Computed values

## (102)-oriented tetragonal AgBO$_{4}$Zn$_{2}$ surface in I-4
r2SCAN meta-GGA results
surface energy σ: 0.67 J/m2

## luzonite-type AlAs$_{4}$Ga$_{3}$
r2SCAN meta-GGA results
bulk modulus K: 73 GPa

## Y3As2Te in P-3m1
r²SCAN+rVV10 results
V/N: 25.9 Å3/atom

## Ca2ZnAsN in P21/m, (11-2) surface
r²SCAN+rVV10 results
surface energy σ: 0.89 J/m2

## (110)-oriented tetragonal AgInTe$_{3}$Zn surface in I-42d
r²SCAN+rVV10 results
surface energy σ: 0.39 J/m2

## ZrCoGe in Pnma, (101) surface
r2SCAN meta-GGA results
surface energy σ: 1.72 J/m2

## (0001)-oriented hexagonal GaNb$_{2}$Ni$_{3}$ surface in P6$_{3}$/mmc
r2SCAN meta-GGA results
remark: on (0001), next to Nb
dissociation barrier of adsorbed H$_{2}$S (r2SCAN): 0.13 eV
r2SCAN saddle-point energy for H$_{2}$S dissociation: -0.592 eV

## Ni7Si3 in C2/m, interstitial B
r2SCAN meta-GGA results
remark: with the framework broken
E$_{bind}$ (single B interstitial): -0.88 eV

## La5Ir2 in C2/c, (100) surface
RPBE results
*CO adsorption energy ΔE from RPBE: -2.014 eV

## monoclinic Bi$_{10}$Mo$_{3}$O$_{24}$ in C2, tantalum dopant on a bismuth site (TaBi)
the study of a defect in HSE06 (with r²SCAN's lattice and size correction) results
depth of the defect donor level from the conduction band edge (HSE06 hybrid functional): 0.99 eV
deepest defect level from the nearest band edge (HSE06): 0.99 eV

## (010)-oriented monoclinic Br$_{4}$RbY surface in C2/c
r²SCAN+rVV10 results
surface energy σ: 0.15 J/m2

## monoclinic GdNbO$_{4}$ in C2/c
r²SCAN+rVV10 results
ρ: 6.93 g/cm3
energy relative to the most stable decomposition products: -117 meV/atom
energy of cohesion: 7.21 eV per atom

## trigonal Ba$_{6}$Cl$_{2}$O$_{12}$Ru$_{3}$ in P-3m1
r2SCAN meta-GGA results
formation energy from the elements: -2.32 eV per atom

## (112)-oriented orthorhombic Ir$_{2}$SiZr surface in Cmcm
the study of adsorption in HSE06+D4 (starting from r²SCAN's structures) results
ΔE_H* (HSE06+D4): -1.10 eV

## triclinic Cr$_{8}$InO$_{48}$Sc$_{7}$Te$_{8}$ in P-1
r²SCAN+U results
formation energy from the elements: -2.26 eV per atom

## CaCu5-type YFe5 in P6/mmm, (0001) surface, slab: large
r2SCAN meta-GGA results
O adsorption energy (r2SCAN): -2.185 eV